Crystal & System & Functional & Remark & ETS − E(separated reactants) [eV] & Activation energy from the adsorbed state [eV] & Change in transition-state energy due to the inhibitor (inhibited − uninhibited, most favorable site on each) [eV] \\
\hline
amorphous Si3N4 film surface with NH2 and NH site densities of 4.3 and 4.3 nm⁻², respectively & reaction N-H* + Ru(tmm)(CO)3 → N-Ru(CO)3(tmm·H)* (Ru(tmm)(CO)3 = tricarbonyl(trimethylenemethane)ruthenium) at a full inhibitor layer of hexafluoroacetylacetone (enol) (bound by Hhfac + NH2* → C5HO2F6* + NH3; 1.7 per nm²), simulation cell cross-section 1.16 nm² & rev-vdW-DF2//r²SCAN+rVV10 & not checked against measurements; from a constrained structure, not a true saddle; its edge-sharing tetrahedra may be unusually reactive; one patch of a glass that a learned potential made; the slab has a lower form & 2.43 & 2.87 & 2.04 \\